At the HSE06 (relaxed in HSE06) level, one excess H2O in molecular or dissociated (2 OH) form in a-InGaZnO₄ with its density lowered to 5.24 g/cm³ (at a site beside a void where it rests at charge 0 as two hydroxyls, with O bonded to Zn at 2.10 Å, Zn at 2.25 Å, In at 2.26 Å, and O bonded to Ga at 1.93 Å, Zn at 1.95 Å, Fermi level at the conduction band minimum, against water vapour) (remark: a learned potential made the glass; not checked against measurements, and a related check on crystals missed; without dispersion; one site in one model) shows an E_form, charge state 0 of -0.83 eV.

At the r2SCAN+rVV10//rev-vdW-DF2 level, Mo(CH3)Br3 adsorbed on Mo(110) (remark: the same calculation in rev-vdW-DF2 missed its lab check; some starts fell apart, so it may be short-lived) shows a ΔE_form (ref. Mo(s), HBr(g), CH₄(g), H₂(g)) of -5.56 eV.

According to r2SCAN+rVV10//rev-vdW-DF2, Ru(CH₂C(CH)CH₂)* on Ru(0001) (remark: the same calculation in rev-vdW-DF2 missed its lab check) has a formation energy relative to Ru(s), CH₄(g) and H₂(g) of 4.25 eV.